Simulation summary

non-crystalline In–Ga–Zn oxide with [In]:[Ga]:[Zn] = 2:1:2, defect-free | DFT-r2SCAN (remark: such values missed their lab check; a learned potential made the glass) | average magnitude of the ¹⁷O quadrupole coupling constant C_Q (mean of 7 melt-quenched structures) 3.24 MHz | mean absolute C_Q(¹⁷O), min. of 7 quenched samples 3.04 MHz | site-averaged absolute NQCC (C_Q) of O-17, maximum among 7 quenched structures 3.42 MHz | 1σ inter-sample scatter of the mean ¹⁷O NQCC magnitude, C_Q, over 7 quenched models 0.15 MHz | average absolute ⁶⁷Zn quadrupole coupling constant C_Q over 7 quenched models 20.7 MHz | lowest average absolute ⁶⁷Zn quadrupole coupling constant C_Q of 7 quenched models 18.7 MHz
near-interface Ga dangling bond (three N neighbours) with an extra F, SiO2 on GaN(1-100), 0.7 Å into the GaN from interface 2 | DFT-HSE06 (remark: one site in one model) | net spin moment of the cell at charge 0 0.00 Bohr magnetons | closest-neighbor bond length of the F atom, to Ga, charge state 0 1.763 Å | IAO charge on the fluorine atom (q = 0) -0.53 e